Simulation summary

| Formula | Symmetry | System | Functional | Remark | Result |
|---|---|---|---|---|---|
| 4H-SiC | - | O at the C position paired with Ga at the Si position, polytype: 4H, defect charge: 0, total spin: 1/2, Si site: hexagonal, C site: quasi-cubic, approx. defect point group: C1 | DD-PBE0 on HSE06 geometries | - | net spin on all the C atoms 0.21 electrons; net spin on all the Ga atoms 0.04 electrons; net spin on all the O atoms 0.10 electrons; net spin on all the Si atoms 0.66 electrons |
| beta-Ga₂O₃ | C2/m | Cl at the O position paired with C at the O position, q = 0, S = 1/2, at the O site with 3 Ga neighbors (avg. 1.91 Å) and the O site with 4 Ga neighbors (avg. 2.01 Å), approximately Cs symmetry | DD-PBE0 on HSE06 geometries | this charge is never the stable one | net spin on all the C atoms 0.67 electrons; net spin on all the Cl atoms 0.01 electrons; net spin on all the Ga atoms 0.11 electrons; net spin on all the O atoms 0.21 electrons |
| cubic diamond (C) | - | Co on a lattice site, charge q = -1, electron spin 1, symmetry ≈ C_3v | DFT-HSE06 | - | net spin on all the C atoms 0.71 electrons; net spin on all the Co atoms 1.29 electrons |
| α-quartz SiO₂ | P3₂21 | S at the O position paired with C at the Si position, q = -1, S = 1/2, approximately C1 symmetry | PBEsol on HSE06 geometries | a lower, rearranged state exists | net spin on all the C atoms 0.60 electrons; net spin on all the O atoms 0.34 electrons; net spin on all the S atoms 0.01 electrons; net spin on all the Si atoms 0.04 electrons |
| monoclinic ZrO2 | P21/c | C on O's site next to La on Zr's site, charge 0, spin 1/2, on the O site with 4 Zr at a mean 2.21 Å, about C1 symmetry | r2SCAN on HSE06 geometries | - | net spin on all the C atoms 0.58 electrons; net spin on all the La atoms 0.03 electrons; net spin on all the O atoms 0.31 electrons; net spin on all the Zr atoms 0.09 electrons |
| ordered Hf₀.₅Zr₀.₅O₂ | Pc | W at the Hf position paired with C at the O position, polar orthorhombic, layer-by-layer Hf/Zr ordering on (001), defect charge -1, total spin 1/2, O site (nearest neighbors: 1 Hf + 2 Zr, avg. 2.11 Å), defect point group ≈ C1 | DFT-HSE06 | - | net spin on all the C atoms -0.07 electrons; net spin on all the Hf atoms 0.01 electrons; net spin on all the O atoms 0.20 electrons; net spin on all the W atoms 0.83 electrons; net spin on all the Zr atoms 0.03 electrons |
| sinoite (Si₂N₂O) | - | C at the N position paired with C at the N position, q = -1, S = 1/2, approximately C1 symmetry | PBEsol on HSE06 geometries | - | net spin on all the C atoms 0.79 electrons; net spin on all the N atoms 0.07 electrons; net spin on all the O atoms 0.06 electrons; net spin on all the Si atoms 0.08 electrons |